Calculated properties

Crystal & System & Theory & Result \\
\hline
gaseous SbMe2(SiH3) & - & PBE0-D3(BJ) & magnitude of the dipole moment 0.94 D; energy of the highest occupied molecular orbital -6.56 eV; calculated HOMO-LUMO energy gap 6.10 eV; zero-point energy (ZPE) 254.8 kJ/mol; S⦵(298 K) 385 J/(mol K); calculated harmonic wavenumber of the strongest IR absorption band 860 cm-1 \\
gaseous GaCl3(C2H4) & - & PBE0-D3(BJ) & magnitude of the dipole moment 3.97 D; energy of the highest occupied molecular orbital -8.92 eV; calculated HOMO-LUMO energy gap 7.08 eV; zero-point energy (ZPE) 150.7 kJ/mol; S⦵(298 K) 413 J/(mol K); calculated harmonic wavenumber of the strongest IR absorption band 436 cm-1 \\
free pair of neutral molybdenum and tin atoms & lowest-energy state found, μ > 0 for Sn(δ+) polarity & scalar-relativistic r2SCAN & electric dipole moment at an internuclear distance of 0.8 Å -5.20 D; electric dipole moment at an internuclear distance of 0.9 Å -5.73 D; electric dipole moment at an internuclear distance of 1 Å -5.99 D; electric dipole moment at an internuclear distance of 1.1 Å -5.54 D; electric dipole moment at an internuclear distance of 1.2 Å -4.64 D; electric dipole moment at an internuclear distance of 1.3 Å -3.71 D \\
gaseous NH2SiH2OSiH2OSiH2OSiH2OH & - & ωB97X-D3(BJ) & permanent electric dipole moment (μ) 2.66 D \\
gaseous MoBr5 & name: molybdenum pentabromide & ωB97M-V without VV10//ωB97X-D3(BJ) & magnitude of the dipole moment 1.98 D \\
free pair of neutral helium and titanium atoms & lowest-energy state found, μ > 0 for Ti(δ+) polarity & scalar-relativistic r2SCAN & electric dipole moment at an internuclear distance of 2 Å -1.00 D; electric dipole moment at an internuclear distance of 2.2 Å -0.90 D; electric dipole moment at an internuclear distance of 2.4 Å -0.75 D \\
gaseous BCl(OtBu) & name: (tert-butoxo)chloroboron & ωB97M-V without VV10//ωB97X-D3(BJ) & magnitude of the dipole moment 3.11 D \\
an isolated pair of neutral Hf and Os atoms & lowest electronic state found, positive if the Os end is positive & scalar-relativistic r2SCAN & electric dipole moment at an internuclear distance of 1 Å -1.50 D; electric dipole moment at an internuclear distance of 1.1 Å -1.55 D; electric dipole moment at an internuclear distance of 1.2 Å -1.40 D; electric dipole moment at an internuclear distance of 1.3 Å -1.29 D; electric dipole moment at an internuclear distance of 1.4 Å -1.36 D; electric dipole moment at an internuclear distance of 1.5 Å -1.58 D \\